the reaction NH2NH* → NH2* + NH* on Ni(111) | optB88-vdW//rev-vdW-DF2 (remark: not checked against measurements) | reaction energy at infinite separation of the adsorbed species: -1.31 eV
surface reaction AlCl₂* + CuCl* → AlCl₃* + Cu* on an Al/Cu-terminated θ-CuAl₂(101) slab | rev-vdW-DF2 (remark: this method puts whole depositions too far uphill) | reaction energy at infinite separation of the adsorbed species: -0.18 eV
the reaction CH3CH* → CH3* + CH* on Al-terminated D023-ZrAl3(110) | rev-vdW-DF2 (remark: not checked against measurements) | reaction energy at infinite separation of the adsorbed species: 0.22 eV
amorphous SiOₓ with x = 1.75 (modelled as Si40O70), reaction Si-Si + HCl → Si-Cl + H-Si of one molecule with one Si-Si bond, at one 2.35 Å bond picked for a low transition state, with the attacked Si bonded to 3 O and 1 Si, and the leaving Si to 3 O and 1 Si at angles of 105°, 112° and 116° to the bond | r2SCAN+rVV10 (remark: this method missed its lab check on reaction energies; the glass is a bond-switching model) | ΔEr with respect to the isolated gas molecule and the empty glass host (exothermic if < 0): -0.45 eV
the reaction Mo(PF3)6* → Mo(PF3)5* + PF3* on Mo/Si-terminated tetragonal MoSi2(110) | RPBE//rev-vdW-DF2 (remark: this method puts whole depositions too far uphill) | reaction energy at infinite separation of the adsorbed species: -0.16 eV
a-Si₃N₄ with 4.3 NH₂/nm² and 4.3 NH/nm², etch step (*N)2SiF2 + HF(g) + HF(g) → (*N)SiF3 + *NH + HF(g) (HF breaking the Si-N back bond, with a second HF as the proton's relay; once the site has reacted with 1 HF), at the Si that starts bonded to F at 1.59, F at 1.61, N at 1.73 and N at 1.75 Å, whose 1.73 Å bond breaks, 1.16 nm² cell | r2SCAN+rVV10 (remark: not checked against measurements; its edge-sharing tetrahedra may be unusually reactive; one patch of a glass that a learned potential made; one site of one small amorphous model; the surface is metastable, as it has a lower form) | energy of reaction for infinitely separated reactants and products: -0.26 eV | ΔE_rxn from isolated reactants to adsorbed products (before desorption): -1.05 eV
elementary step H₂* → 2H* on Mo(321) in the presence of 3.6 N(CH₃)₂* per nm², 1.11 nm² cell | RPBE//rev-vdW-DF2 (remark: not checked against measurements; an adsorbed state may be short-lived; it may split as it lands) | reaction energy at infinite separation of the adsorbed species: -1.30 eV
CCHCHCHC(a) → CHCHCHC(a) + C(a) on the platinum (111) surface | RPBE//rev-vdW-DF2 (remark: not checked against measurements) | reaction energy at infinite separation of the adsorbed species: 0.83 eV
the reaction Si2H6* → SiH3SiH2* + H* on Si-terminated MnP-type RhSi(011) (axes b < a < c) precovered with 4.4 PF3 per nm², 1.58 nm² cell | optB88-vdW//rev-vdW-DF2 (remark: not checked against measurements; an adsorbed state may be short-lived) | reaction energy at infinite separation of the adsorbed species: -0.22 eV
reaction of adsorbed Hf(NH)F₄ to give adsorbed Hf(HF)NF₃ on a slab of HfN(100) terminated by Hf/N | optB88-vdW//rev-vdW-DF2 (remark: this method puts whole depositions too far uphill) | reaction energy at infinite separation of the adsorbed species: 2.73 eV
the reaction SiH3Cl* → SiH3* + Cl* on Ni-terminated δ-Ni2Si(100) (axes b < a < c) precovered with 2.9 PF3 per nm², 1.05 nm² cell | RPBE//rev-vdW-DF2 (remark: not checked against measurements; an adsorbed state may be short-lived; it may split as it lands; the layer rearranges into a higher form than its reference, and a lower one may exist) | reaction energy at infinite separation of the adsorbed species: -0.09 eV
reaction Co(acac)3* → Co(acac)2* + acac* on Si-terminated CoSi2(111) precovered with 4.0 Si per nm², 1.49 nm² cell, acac: acetylacetonate | RPBE//rev-vdW-DF2 (remark: this method puts whole depositions too far uphill; the surface itself rearranges) | reaction energy at infinite separation of the adsorbed species: -0.72 eV
CH₃OH* → CH₂OH* + H* on Ru(0001) precovered with 11.8 F/nm², 1.02 nm² cell | RPBE//rev-vdW-DF2 (remark: not checked against measurements; the layer rearranges into a higher form than its reference, and a lower one may exist) | reaction energy at infinite separation of the adsorbed species: 1.56 eV
reaction RhCp(CO)2* → RhCp(CO)* + CO* on Rh(100) | optB88-vdW//rev-vdW-DF2 (remark: this method puts whole depositions too far uphill; an adsorbate's ring lies on the surface, and has nearly left its metal; a ligand is bound by another atom than usual) | reaction energy at infinite separation of the adsorbed species: -0.39 eV
surface reaction IrF₂* + H* ⟶ IrF* + HF* on the Ir(100) slab | r2SCAN+rVV10//rev-vdW-DF2 (remark: this method puts whole depositions too far uphill) | reaction energy at infinite separation of the adsorbed species: -0.12 eV
hydroxylated wurtzite ZnO(0001), with 5.6 bridging OH per nm², reaction O-H* + O-InMe2* → (O)2InMe* + CH4 (later ligand exchange; following O-H* + InMe3 → O-InMe2* + CH4; the grafted In is bonded to one O and one OH of the surface), 1.08 nm² cell | r2SCAN+rVV10 (remark: not checked against measurements; may be largely strain; the polar slab has an unscreened field) | reaction energy with products at infinite separation: 0.38 eV | reaction energy with products still adsorbed: 0.12 eV | desorption energy E_des (gaseous product): 0.26 eV
CH₃C(C)NCCHN* → CH₃C(C)NC* + HCN* step on a mixed Al/Co-terminated CoAl(110) slab carrying 2.2 co-adsorbed I per nm², 0.91 nm² cell | RPBE//rev-vdW-DF2 (remark: not checked against measurements) | reaction energy at infinite separation of the adsorbed species: -0.69 eV
dissociation of adsorbed CH₃N(CH₃)CHCH into adsorbed N(CH₃)₂ and C₂H₂ on the Al-terminated NiAl(100) surface | rev-vdW-DF2 (remark: not checked against measurements) | reaction energy at infinite separation of the adsorbed species: -0.45 eV
(110) surface of GaP, otherwise clean, reaction Cl* + H* → HCl(g) (recombinative desorption) at two top atoms that face each other across a trough (Ga-Cl and P-H), 1.25 nm² cell | HSE06-D3(BJ)//r2SCAN+rVV10 (remark: not checked against measurements) | reaction energy ΔE with the products at infinite separation: 1.41 eV | ΔE_rxn to the adsorbed products, prior to product desorption: 1.02 eV | desorption energy of the gaseous byproduct: 0.39 eV
formation of SiClI* and Cl* from adsorbed SiCl₂I on (010)-oriented ScSi with Sc/Si surface termination (Miller indices for c < a < b) | rev-vdW-DF2 (remark: not checked against measurements) | reaction energy at infinite separation of the adsorbed species: -0.87 eV
the reaction Ti(N(CH3)2)4* → Ti(N(CH3)2)3* + N(CH3)2* on Si/Ti-terminated C54-TiSi2(131) (axes a < b < c) | r2SCAN+rVV10//rev-vdW-DF2 (remark: this method puts whole depositions too far uphill) | reaction energy at infinite separation of the adsorbed species: -1.53 eV
a-InGaZnO₄ (6.9 OH/nm²), reaction O-InEt2* + H2O → O-InEt(OH)* + C2H6 (co-reactant's ligand exchange; following O-H* + InEt3 → O-InEt2* + C2H6; the grafted In is bonded to two O of the surface), 1.16 nm² cell | rev-vdW-DF2//r2SCAN+rVV10 (remark: not checked against measurements; one patch of a glass that a learned potential made; other bonds change too) | energy of reaction ΔEr (reactants and products both separated): -0.48 eV | E(adsorbed products before desorption) − E(separated reactants): -0.75 eV | desorption energy of the gaseous byproduct: 0.27 eV
a-MgAl₂O₄, reaction Al-O + HF → Al-F + H-O of one molecule with one Al-O bond, at one 1.84 Å bond picked for a low transition state, with the attacked Al bonded to 5 O, and the leaving O to 2 Al and 1 Mg at angles of 94° and 141° to the bond | r2SCAN+rVV10 (remark: this method missed its lab check on reaction energies; a learned potential made the glass; other bonds change too; the search is unsure in glasses with a metal; the attacked bond doesn't fully break) | ΔEr with respect to the isolated gas molecule and the empty glass host (exothermic if < 0): -1.42 eV
amorphous SiOCN containing 11 atomic percent hydrogen (modeled as Si₄₀O₄₀N₁₈C₁₀H₁₄), reaction Si-C + H2S → Si-SH + H-C of one molecule with one Si-C bond, mean over 3 typical bonds | PBE0-D3(BJ) on r2SCAN+rVV10 geometries (remark: the same calculation in r2SCAN+rVV10 missed its lab check on reaction energies; the glass is a bond-switching model; many such bonds gave no path) | ΔEr with respect to the isolated gas molecule and the empty glass host (exothermic if < 0): 0.52 eV
reaction SiH₂I₂* → SiH₂I* + I* on Si-terminated tetragonal WSi₂(112) precovered with 9.6 CO per nm², 1.24 nm² cell | r2SCAN+rVV10//rev-vdW-DF2 (remark: not checked against measurements; the surface itself rearranges; the layer rearranges into a lower form than its reference; an adsorbed state may be short-lived; the layer has a lower arrangement that the search missed; the search may have missed a lower arrangement of the layer; may include a further rebuilding of the surface; the layer is metastable) | reaction energy at infinite separation of the adsorbed species: -1.85 eV
hydrogen-terminated 4H-SiC(0001) with one Si-H bond per top-layer Si atom, etch step (*C)SiF3 + HF(g) + H2O(g) → *CH + H2O(g) + SiF4(g) (HF breaking the last Si-C back bond, with H2O as the proton's relay; once the site has reacted with 2 HF), 0.98 nm² cell | RPBE//r2SCAN+rVV10 (remark: not checked against measurements; may include the relief of strain in an etched pit; on the hexagonally stacked one of this polytype's two terraces) | energy of reaction for infinitely separated reactants and products: -3.70 eV | ΔE_rxn from isolated reactants to adsorbed products (before desorption): -3.65 eV | desorption energy E_des of both gas-phase products: -0.06 eV
otherwise clean Si0.5Ge0.5(001)-2×1, strained to the lattice of Si (−2.0%), reaction CH2* → CH* + H* (decomposition of an adsorbed fragment; the group's H moves to a surface Ge atom that is bonded to its site) bridging neighbouring atoms of two dimers in one row (Si and Si), 2.36 nm² cell | HSE06-D3(BJ)//r2SCAN+rVV10 (remark: not checked against measurements; a state with two lone dangling bonds may have a lower, spin-polarized form; may include a dimer's change of tilt; one random arrangement of the alloy; other bonds change too; the path was followed in a higher electronic state) | energy of the products relative to the reactants: 1.08 eV
a-MgSiO₃, reaction Si-O + HBr → Si-Br + H-O of one molecule with one Si-O bond, at one 1.66 Å bond picked for a low transition state and for a low product, with the attacked Si bonded to 4 O, and the leaving O to 1 Si and 2 Mg at angles of 93° and 115° to the bond | PBE0-D3(BJ) on r2SCAN+rVV10 geometries (remark: the same calculation in r2SCAN+rVV10 missed its lab check on reaction energies; a learned potential made the glass; other bonds change too; the search is unsure in glasses with a metal; the molecule splits at another bond first; the attacked bond doesn't fully break; counted from a lower form of the glass) | ΔEr with respect to the isolated gas molecule and the empty glass host (exothermic if < 0): 0.31 eV
BPSG (Si₂₈B₆P₄O₇₅ model, Si:B:P = 14:3:2), reaction B-O + H2S → B-SH + H-O of one molecule with one B-O bond, at one 1.37 Å bond picked for a low transition state, with the attacked B bonded to 3 O, and the leaving O to 1 B and 1 Si at an angle of 118° to the bond | rev-vdW-DF2 on r2SCAN+rVV10 geometries (remark: the same calculation in r2SCAN+rVV10 missed its lab check on reaction energies; the glass is a bond-switching model; the attacked bond doesn't fully break) | ΔEr with respect to the isolated gas molecule and the empty glass host (exothermic if < 0): 0.79 eV
dimerized Si(100)-(2×1), θ(H) = 1 ML, one H on every dimer atom, reaction Si-H* + Mn(EtCp)2 → Si-Mn(EtCp)* + EtCpH (ligand exchange on a hydrogen-ended surface), 1.18 nm² cell | RPBE//r2SCAN+rVV10 (remark: not checked against measurements; the gas's spin state is unsure; the path was followed in a higher electronic state) | energy of reaction from isolated reactants to adsorbed products, before any product desorbs: 0.33 eV
reaction Mo((CH3)3CN)2(N(CH3)2)* → Mo((CH3)3CN)(N(CH3)2)* + (CH3)3CN* on Si-terminated Mo5Si3(110) | r2SCAN+rVV10//rev-vdW-DF2 (remark: this method puts whole depositions too far uphill; a ligand is bound by another atom than usual) | reaction energy at infinite separation of the adsorbed species: -1.74 eV
reaction Al(CH3CH(CH2)CH3)Cl* → AlCl* + CH3CH(CH2)CH3* on Al/Cu-terminated η2-CuAl(001) (axes b < c < a) | r2SCAN+rVV10//rev-vdW-DF2 (remark: this method puts whole depositions too far uphill) | reaction energy at infinite separation of the adsorbed species: 0.10 eV